* AlCl adsorbed on the P-precovered (5.5 nm⁻²), Al/Co-terminated CoAl(110) surface, lateral cell area: 0.91 nm²: rev-vdW-DF2 net Bader charge on the adsorbate 0.91 e, work function change on adsorption 0.30 eV, highest harmonic wavenumber of the adsorbate 554 cm-1
* Co_i in amorphous Hf2Si2O5N2, lowest-energy site per supercell, averaged over supercells: DD-PBE0 on r2SCAN geometries (remark: not checked against measurements; a learned potential made the glass; charge or spin leaves the guest in some cells; this method may prefer other sites) transition level above valence band (+3/+2) 0.70 eV
* m-ZrO2(-111) fluorinated to 18.0 F per nm², ligand transfer F* + AlH(CH3)2 → H* + AlF(CH3)2, which hands H to a top Zr atom (originally bonded to 5 F and 3 O), A = 1.33 nm² per surface cell: r2SCAN+rVV10 (remark: not checked against measurements; the starting site has a lower form; the surface is metastable, as it has a lower form) adsorption energy before reaction (negative if bound) -1.73 eV, reaction energy (from the separated reactants to the adsorbed products, before desorption) -1.17 eV, reaction energy (from the separated reactants to the separated products, in the surface's lowest form found) -0.02 eV
* cleavage of the Si–O bond by aqueous OH⁻ in the Si(OH)F2-OSiH3 cluster model of SiO2, plus 2 explicit H2O, etchant conc. 1 M, proceeding associatively: ωB97M-V/SMD//B3LYP-D4 (remark: this method missed its lab check; the change with temperature is unreliable) Gibbs energy barrier at 80 °C (largest rise from the reactants or any minimum reached first) 54.2 kJ/mol, log10 of the Eyring rate per bond in s⁻¹ (80 °C, 1 mol/L of etchant) 4.9
* α-alumina (R-3c), nearest-neighbor Ge(Al)–C(Al) pair, charge 0, atom: Al with 6 O at 1.86 to 2.19 Å and 1 C at 2.10 Å, 2.1 Å from the defect: r2SCAN meta-GGA Bader charge of Al (ground state) 2.51 e, change in the Bader charge of Al (from the perfect crystal) -0.01 e
* Si-O bond breaking by HF(aq) in SiO2 modeled as a SiF3-OSiH3 cluster, 1 further explicit water, etchant at 1 mol/L, associative path: LC-ωPBE-D3(BJ)/SMD//B3LYP-D4 (remark: this method missed its lab check) Gibbs energy of the reactant complex relative to the separated reactants (25 °C) 24.1 kJ/mol, Gibbs energy of the first transition state relative to the separated reactants (Si-F forms and H transfer, 25 °C) 35.9 kJ/mol, Gibbs energy of the first intermediate relative to the separated reactants (adduct, 25 °C) 30.4 kJ/mol, Gibbs energy of the second transition state relative to the separated reactants (H transfer, 25 °C) 63.7 kJ/mol, Gibbs energy of the product complex relative to the separated reactants (25 °C) 24.5 kJ/mol
* reaction Ru(CH2CHCH2)2(cod)* → Ru(CH2CHCH2)(cod)* + CH2CHCH2* on Ru(0001) precovered with 7.5 NH per nm², 1.59 nm² cell, cod: 1,5-cyclooctadiene: rev-vdW-DF2 (remark: the layer has a lower arrangement that the search missed) Ru-C distance in the transition state (breaking bond) 2.70 Å, magnitude of the transition state's imaginary frequency (rigid slab) 53 cm-1, net Bader charge on the adsorbate in the transition state -0.23 e, zero-point correction to the forward barrier -0.11 eV
* amorphous In-Ga-Zn oxide (In:Ga:Zn = 2:1:1), 11 O atoms (those within 4 Å of the defect) at an O vacancy (charge +2; the missing O was bonded to 1 In, 2 Ga and 1 Zn; nearest metals Ga at 2.1 Å, Ga at 2.3 Å, In at 2.7 Å, Ga at 3.0 Å and Zn at 3.0 Å): r2SCAN meta-GGA (remark: not checked against measurements; a learned potential made the glass; includes a lasting rearrangement of the glass; without the cell's charged background, about 0.2 eV higher per unit of positive charge) mean initial-state O 1s binding-energy shift (relative to the same atoms without the defect) 0.12 eV
* indium zinc oxide (amorphous, 2 In per 1 Zn), In atom (bonded to 6 O; 2.88 Å from the defect) at interstitial H (charge +1; as a hydroxyl; nearest metals Zn at 2.4 Å, Zn at 2.6 Å, In at 2.7 Å, In at 2.9 Å and In at 2.9 Å): HSE06 on r2SCAN geometries (remark: such values missed their lab check, which had only other elements; a learned potential made the glass) quadrupole coupling C_Q of ¹¹⁵In -243 MHz
* elementary step NH3(ads) + F(ads) → NH2(ads) + HF(ads) on η2-CuAl(001) (Al/Cu termination, axes b < c < a): RPBE//rev-vdW-DF2 (remark: not checked against measurements) reaction energy (each species adsorbed separately) 1.45 eV
* gaseous ZrCl, name: zirconium monochloride: G0W0@ωB97X-D3(BJ)//ωB97X-D3(BJ) (remark: not checked against measurements; a ground state's spin is unsure) binding energy of occupied level 7 (counted from the highest, with levels of like energy grouped) 36.1 eV, binding energy of occupied level 8 (counted from the highest, with levels of like energy grouped) 37.1 eV
* TaCl5 adsorbed on GaN(0001), with OH on three in four of the top Ga atoms and H2O on the rest, coverage 0.95 per nm², intact: r2SCAN+rVV10 (remark: the slab has an unscreened polarization field; the surface is metastable, as it has a lower form; a bond of the surface opens) net Bader charge on the adsorbate -0.24 e, vacuum level shift on adsorption 1.83 eV
* monoclinic hafnium oxide, nearest-neighbor N(i)–Ti(Hf) pair, μ_tot(q = +1) = 0 μB, μ_tot(q = 0) = 1 μB, q = +1 in a metastable atomic configuration: HISS (remark: a lower electronic state was found; one charge is never the lowest (negative U); the host also self-traps holes; such barriers missed their lab check, and real ones can be far lower) classical capture barrier from the configuration-coordinate curves (hole capture at charge 0) 0.10 eV, Marcus capture barrier (hole capture at charge 0) 0.09 eV
* Zr-alloyed PbTiO3 perovskite with 4 Zr on the Ti sublattice per 8 formula units, one quasirandom cell, stress-free, Cc space group, pseudocubic axes ordered a ≤ b ≤ c, monodomain, 0 K, strain fixed: DFT (PBEsol) (remark: the same calculation in r2SCAN+rVV10 missed its lab check; seems to include a switch that may be irreversible; the cell is polar, so this may be a frozen ferroelectric's response) permittivity between fields of ±1 MV/cm (along a) 391, polarization induced by 1 MV/cm (along a, in the stiffer sense) 9.89 μC/cm², energy density stored at 1 MV/cm (along a, in the stiffer sense) 4.67 J/cm³, polarization induced by 1 MV/cm (along a, in the softer sense) 59.20 μC/cm², energy density stored at 1 MV/cm (along a, in the softer sense) 19.05 J/cm³
* tetragonal hafnium silicate (I41/amd), nearest-neighbor Y(Hf)–Y(Hf) pair, charge 0, spin 1, about C2h symmetry, nucleus: O with 1 Si at 1.68 Å and 2 Y at 2.35 to 2.45 Å, with the most spin, mean of 2 alike: r2SCAN on HSE06 geometries (remark: in a test radical the isotropic part was over 25% off the all-electron value) isotropic ¹⁷O hyperfine coupling a -34.1 MHz, axial ¹⁷O hyperfine coupling b (A∥ = a + 2b) -45.2 MHz
* ordinary near-interface As–As bond in Al2O3/GaAs(001) (As-terminated substrate), 1.5 Å into the GaAs from interface 2, the lower As-terminated (001) face of GaAs against Al2O3, total charge 0, reaction: among the atoms of As-As + H2, a step that breaks As-As, As-H, As-H, O-Al and Al-H and forms As-H, As-H and As-H: HSE06 hybrid DFT (remark: one path at one site in one model; a more direct path may be much lower; an end point may not be fully relaxed; more than one step, with one saddle converged; not checked against measurements) forward barrier 0.93 eV, reverse barrier 1.23 eV
* ScF3(100) at its fivefold site, ligand transfer F* + HCOOH → HCOO* + HF, which hands HCOO to a top Sc atom (originally bonded to 5 F), 1.62 nm² cell: transition-state theory on r2SCAN+rVV10 (remark: this method missed its lab check on barriers; a lower path may exist) log10 of the rate constant of crossing the barrier in s⁻¹ (from the adsorbed state, 150 °C) -7.1, log10 of the rate constant of crossing the barrier in s⁻¹ (from the adsorbed state, 250 °C) -3.4, log10 of the rate constant of crossing the barrier in s⁻¹ (from the adsorbed state, 350 °C) -0.8
* uncovered (110) surface of TiO2 with the rutile structure, ordered monolayer of the carboxylic acid C12H25NO2 (R-COOH → RCOO* + H*, R = 11-aminoundecyl, H* on a surface anion), 3.49 molecules/nm², 2 per cell: rev-vdW-DF2 (remark: not checked against measurements; sensitive to the slab's thickness; protons moved, so the layer isn't quite the equation's product) reaction energy per molecule (from the uncoated surface and the gas, negative if favourable) -2.58 eV, reaction energy per area (from the uncoated surface and the gas, negative if favourable) -9.0 eV/nm²
* Hf(HN(CH3)2)(N(CH3)2)2N adsorbed on Hf/N-terminated HfN(100): RPBE//rev-vdW-DF2 (remark: the same calculation in rev-vdW-DF2 missed its lab check) formation energy (against Hf(s), CH4(g), NH3(g) and H2(g)) 4.31 eV
* GaN in the zinc blende structure with P on 2.08% of anion sites, relaxed lattice, Ga48PN47 simulation cell: r2SCAN+rVV10 mean Bader charge of Ga 1.64 e, mean Bader charge of N -1.65 e, mean Bader charge of P -1.08 e
* gas-phase reaction MoO2Br2 + Si(OH)(OSiH3)3 → MoO2(OH)Br + SiBr(OSiH3)3, second reactant: a molecular model of a lone silanol; surface modeled: silica: ωB97X-D3(BJ) reaction entropy at 298 K and 1 bar 0.9 J/(mol K)
* the gas-phase abstraction Zn(C2H5)2 + O → Zn(C2H4)(C2H5) + OH: r2SCAN-D4//ωB97X-D3(BJ) reaction enthalpy at 298 K -67.2 kJ/mol
* rs-GaN with 12.5 cation% Zn and 4.17 cation% W, fully relaxed, single Ga40Zn6W2N48 SQS: HSE06 on r2SCAN+rVV10 geometries (remark: not checked against measurements) highest filled level relative to the wurtzite phase's (aligned at the anions) -0.44 eV, lowest empty level relative to the wurtzite phase's (aligned at the anions) -0.25 eV
* 4H-silicon carbide, H interstitial paired with vanadium on the Si site, 4H, q = -2, S = 1, Si(k) site, approx. Cs point group: HSE06 hybrid DFT net spin on all the C atoms 0.02 electrons, net spin on all the H atoms 0.06 electrons, net spin on all the Si atoms 0.10 electrons, net spin on all the V atoms 1.82 electrons
* adsorbate-free β-Si3N4(0001) surface, gain peak (mostly the rock of CH3 bonded to N) in the infrared difference spectrum (after less before, reacting groups only, field normal to the surface, 20 cm-1 line width) of the step SiMe3(NMe2) → SiMe3* + NMe2*, A_cell = 1.5 nm²: r2SCAN+rVV10 (remark: not checked against measurements; the product may have lower forms) infrared intensity gained (per cell, as that of one line of the same height) 20 km/mol
* C on Si's site near the interface of nitrided SiO2 on the polar faces of 4H-SiC, 1.1 Å into the 4H-SiC from interface 2, the C face, (000-1), of 4H-SiC against nitrided SiO2, at a site bonded to 2 C + 2 N: HSE06 hybrid DFT (remark: one site in one model) net spin moment (charge state 0) 0.00 μB, length of the C atom's shortest bond, to N (charge state 0) 1.403 Å, intrinsic atomic orbital (IAO) charge of the C atom (charge state 0) 0.37 e
* Rh_i in amorphous La2Si2O7, EF at midgap: PBEsol on r2SCAN geometries (remark: not checked against measurements; a learned potential made the glass) most stable charge state 1 e
* gaseous TeCl(OtBu), name: (tert-butoxo)chlorotellurium: ωB97X-D3(BJ) Te-Cl distance 2.329 Å, Te-O distance 1.924 Å, Cl-Te-O angle 99 degrees
* amorphous Ga-Zn oxide (Ga:Zn = 1:1), Ga atom (neighbours O at 1.83, 1.86, 1.86 and 1.87 Å; nearest metal Ga at 2.91 Å; 2.4 Å from the defect) at interstitial H (charge +1; as a hydroxyl; nearest metals Ga at 2.4 Å, Zn at 2.4 Å, Ga at 2.7 Å, Ga at 2.7 Å and Zn at 2.9 Å): LAK on r2SCAN geometries (remark: such values missed their lab check; a learned potential made the glass; includes a lasting rearrangement of the glass) quadrupole coupling C_Q of ⁷¹Ga -15.1 MHz, field-gradient asymmetry η 0.82
* gallium zinc oxide (amorphous, 5 Ga per 1 Zn), Ga atom (bonded to 4 O; to 5 O without the defect; 2.02 Å from the defect) at an O vacancy (charge 0; the missing O was bonded to 3 Ga; nearest metals Ga at 1.4 Å, Ga at 1.6 Å, Ga at 2.0 Å, Ga at 2.8 Å and Zn at 3.1 Å): HSE06 on r2SCAN geometries (remark: such values missed their lab check; a learned potential made the glass) quadrupole coupling C_Q of ⁷¹Ga 16.0 MHz
* the reaction CH3CH(CH3)NH* → CH3CH(CH3)N* + H* on Ni/Si-terminated NiSi(010) (axes b < a < c): harmonic transition-state theory on optB88-vdW//rev-vdW-DF2 (remark: the same calculation in rev-vdW-DF2 missed its lab check on barriers) log10 of the forward rate constant in s⁻¹ (200 °C) 3.9, log10 of the forward rate constant in s⁻¹ (300 °C) 5.5, log10 of the forward rate constant in s⁻¹ (400 °C) 6.7, log10 of the backward rate constant in s⁻¹ (300 °C, per site at unit coverages) 2.1
* vapor-phase SiCl2 insertion into a bond of SiH(CH3)3 producing CH3Si(CH3)2SiHCl2: PBE0-D3(BJ)//ωB97X-D3(BJ) (remark: the same calculation in ωB97M-V missed its lab check on activation energies) activation enthalpy at 298 K (from separated reactants, singlet path) 25.6 kJ/mol